HSE06 on r²SCAN geometries predicts that an In atom (bonded to 5 O; 2.62 Å from the defect) at an O vacancy (charge +2; the missing O was bonded to 3 In and 2 Zn; nearest metals Zn at 2.2 Å, In at 2.4 Å, In at 2.4 Å, Zn at 2.4 Å and In at 2.6 Å) in amorphous In-Zn oxide (In:Zn = 1:2) (remark: such values missed their lab check, which had only other elements; a learned potential made the glass) has a ¹¹⁵In quadrupolar coupling constant C_Q of 226 MHz. transition-state theory on optB88-vdW//r²SCAN+rVV10 predicts that (cyclopentadienyl)indium adsorbed on bare (110) face of molybdenum (lateral cell area: 1.12 nm²) (remark: not checked against measurements; the adsorbed molecule has a nearly broken bond) has an Arrhenius desorption activation energy of the intact molecule at 250 °C of 2.24 eV, a log10 of the first-order rate constant for molecular desorption in s⁻¹ at 150 °C of -9.6, a log10 of the first-order rate constant for molecular desorption in s⁻¹ at 250 °C of -4.4, a log10 of the first-order rate constant for molecular desorption in s⁻¹ at 350 °C of -1.0 and a log10 of the first-order rate constant for molecular desorption in s⁻¹ at 450 °C of 1.5. DFT-LDA gives monolayer MoSe2 sandwiched between two WSe2 monolayers with the bottom-to-top stacking sequence AbA CaC AcA (anion positions in capital letters, lowest plane first, strained to remove the lattice mismatch) (remark: not checked against measurements; the LDA lacks long-range dispersion) an E_b per interface of 13.15 meV/Å². scalar-relativistic r²SCAN predicts that an isolated system of one neutral neon atom and one neutral osmium atom (zero of energy at infinitely separated atoms, lowest electronic state obtained) (remark: not checked against measurements; lacks spin-orbit coupling, which matters here) has an interaction potential at an internuclear distance of 1.5 Å of 8.849 eV, an interaction potential at an internuclear distance of 1.6 Å of 5.944 eV, an interaction potential at an internuclear distance of 1.8 Å of 2.624 eV, an interaction potential at an internuclear distance of 2 Å of 1.170 eV, an interaction potential at an internuclear distance of 2.2 Å of 0.537 eV and an interaction potential at an internuclear distance of 2.4 Å of 0.248 eV. HSE06 ΔSCF on r²SCAN+rVV10 geometries gives a surface Al atom (bonded to 3 O, and to O of the adsorbate; 0.4 Å above the adsorbate-free surface's top heavy atom) beside reacted AlMe2(OiPr) (split into C4H10AlO (on Al and O) and CH3 (on Al)) on Al2O3(0001) (α phase, clean surface) (adsorption density 0.73 nm⁻²) (remark: its lab check passed, but had no case like this; its calibration, in a metal, may not carry over; other products may be lower) a binding energy E_b of the aluminum 2p3/2 level with respect to the vacuum level of the surface without adsorbates (calibrated to one measured line) of 78.88 eV. r²SCAN on r²SCAN+rVV10 geometries predicts that 2H-WS2:P (P63/mmc, [P] = 5.7×10²⁰ cm⁻³, 1.56% of S sites) (layered bulk, neutral dopants in a periodic supercell, undoped r2SCAN+rVV10 lattice parameters, without SOC) (remark: not checked against measurements) has an ε_v − ε_F of 0.319 eV and a Fermi level position below the conduction band minimum of 1.418 eV. optB88-vdW//rev-vdW-DF2 predicts that C2H2(ads) on Zn-precovered Rh(111) with an Zn areal density of 15.9 × 10^14 cm⁻² (simulation cell of 1.01 nm² in the surface plane) (remark: the same calculation in rev-vdW-DF2 missed its lab check on clean surfaces) has a surface binding energy of the adsorbate, E_b (negative if bound) of -0.60 eV and a change in adsorbate binding energy from the clean surface (positive = weakened, negative = strengthened) of 2.11 eV. HSE06 hybrid DFT predicts that Cd at a substitutional site in c-silicon (charge -1, spin 1/2, about Cs symmetry, nucleus: Si with 3 Si at 2.32 to 2.35 Å and 1 Cd at 2.49 Å, 4.07 Å from the atom with the most spin, mean of 2 alike) (remark: sensitive to the k-mesh; the isotropic part lacks core polarization) has an eigenvalue of A(²⁹Si) closest to zero of -6.14 MHz, a median-magnitude eigenvalue of A(²⁹Si) of -6.61 MHz and a largest-magnitude principal value of the ²⁹Si hyperfine tensor of -22.3 MHz.